First-principles data

Au13Ag3 (Amm2), Cu on the Ag site (next to 2 Ag and 10 Au), sublattice concentration 1/6 by optB88-vdW (remark: doubtful) => density of states within about 0.4 eV of the Fermi energy 0.270 states/eV per atom
MgGa (Cmcm), (1 1 0) slab, 11.0 Å thick by GGA-PBEsol => workfunction 3.51 eV
ScPd6Sb (P4/mmm), As on the Sb site, sublattice concentration 1/4 by PET-OMAD-S (machine-learned potential) => ΔE_sub 0.95 eV
Nb5Ir4Rh (P4/mmm), (1 0 1) slab, 8.4 Å thick by r²SCAN => mean NN distance 2.672 angstrom, film thickness (nucleus to nucleus) 7.699 angstrom, shortest nearest-neighbor distance 2.593 angstrom
TbScGe (I4/mmm), (001) surface, 7.7 Å film by r²SCAN => density of states within about 0.2 eV of the Fermi energy 2.300 states/eV per atom, spin polarisation near the Fermi level -63.43 %, maximum local spin moment 5.808 Bohr magnetons
Cd4HgS4Te (Cm), Sb on the S site (site 3 of 4), sublattice concentration 1/12 by r²SCAN => a 14.25 angstrom, unit-cell parameter b 4.224 angstrom, cell length c 10.55 angstrom, average nearest-neighbor distance at the 4-coordinate dopant site 2.718 angstrom, lattice volume change on a per-atom basis 1.900 %
wolframite-type indium niobate, Ge on the Nb site, sublattice concentration 1/4 by BLYP (remark: doubtful: it includes the strain energy of another functional's geometry) => ΔE_sub 7.38 eV
Sr4Ni4Sn2SiGe5 (Cm) by GGA-PBEsol => density of states within about 0.4 eV of the Fermi energy 0.483 states/eV per atom, ΔE_mix vs. Cm Sr2Ni2SnSi3 and Cm Sr2Ni2SnGe3 6.904 meV atom⁻¹
Pd7Ag2 (P-31m) by SevenNet-l3i5 (machine-learned potential) => frequency of the lowest Γ-point optical mode (negative values denote imaginary frequencies) 67.86 cm-1
Ti3IrO (I4/mcm) by r²SCAN => a 5.682 angstrom, cell length c 8.323 angstrom
La2Pd6Sn (P-3m1) by PET-OMAD-S (machine-learned potential) => frequency of the lowest Γ-point optical mode (negative values denote imaginary frequencies) 68.97 cm-1
Zr3TiO8 (Cmmm), (1 0 0) slab, 10.1 Å thick by GGA-PBEsol => E_vac − E_CBM 4.85 eV
Pd3Te (I-4), (1 1 0) slab, 14.4 Å thick by r²SCAN => workfunction 4.56 eV
Sr2RhGa6 (P-3m1), (10-10) slab, 20.8 Å thick by r²SCAN => workfunction 2.64 eV
TiNbRu6 (P4/mmm), neutral Ti-on-Ru antisite (next to 8 Ru and 4 Ti), 32-atom cell by GGA-PBEsol => density of states within about 0.4 eV of the Fermi energy 1.119 states/eV per atom
Nb2V2S5Te3 (Pm) by r²SCAN => net magnetization 0.31 μB per atom
PtCu3 (P6_3/mmc), (0001) slab, 6.3 Å thick by HSE (remark: doubtful) => workfunction 5.01 eV
Cu2CdSiS2Se2 (Fmm2), (110) surface, 8.3 Å film by GGA-PBEsol => surface energy σ 0.65 J m-2
BaGe7As10P2 (P-1) by r²SCAN => formation energy per atom -0.21 eV/atom
Sn5SSe4 (C2/m), (1 0 0) slab, 12.1 Å thick by HSE (remark: doubtful: the cells may differ in a second way, such as a distortion that only some of them made, so their differences needn't come from the stated change) => ionization energy 5.06 eV
TiNb2 (I4/mmm), Ta on the Ti site, sublattice concentration 1/9 by BEEF-vdW => density of states within about 0.4 eV of the Fermi energy 1.627 states/eV per atom
CdSn5S6 (C2/m) by SevenNet-l3i5 (machine-learned potential) => maximum zone-centre vibrational frequency of the computational cell 230.4 cm-1
Si2OSe3 (C2/m) by rVV10 => V/N 24.2 Å3/atom
BaSr2Mg3O6 (C2) by HSEsol => polycrystalline longitudinal sound velocity 5.889 km/s, polycrystalline shear wave velocity 3.109 km/s, ΘD (elastic) 415.8 K
Ga8P5Sb3 (R3), neutral P monovacancy (site 1 of 3), 32-atom supercell, referenced to the pure elements by GGA-PBEsol => defect formation energy 1.30 eV
half-Heusler ScNiBi, (1 1 0) slab, 10.9 Å thick by HSE => theoretical bandgap energy 0.26 eV
Cs2UBr6 (cesium hexabromouranate(IV)) (Fm-3m), (1 1 1) slab, 6.4 Å thick by r²SCAN (remark: doubtful: it includes the strain energy of another functional's geometry) => surface energy σ 0.01 J m-2
Sr4Cu4Si3Ge5 (Cm) by PET-MAD-S 1.6 (machine-learned potential) => ΘD (elastic) 324.6 K
Y2BiSbO8 (Cmmm), (010) surface, 3.6 Å film by HSE => surface energy σ 0.93 J m-2
Nb4CrN5 (I4/m), (1 0 0) slab, 3.4 Å thick by GGA-PBEsol => surface energy σ 1.62 J m-2
ScGa4Al3N8 (Cm), neutral Al monovacancy (site 1 of 3), supercell of 32 atoms by TASK (remark: doubtful: the cell, or its vacuum, may be too small for this result) => total spin magnetic moment of the cell 1 Bohr magnetons, maximum local spin moment 0.386 Bohr magnetons
PbSnTe2, (11-20) surface slab, film thickness ~9 Å, {110}-oriented with respect to the parent cubic axes, Se in place of the outermost Te by N12 => E_vac − E_CBM 3.54 eV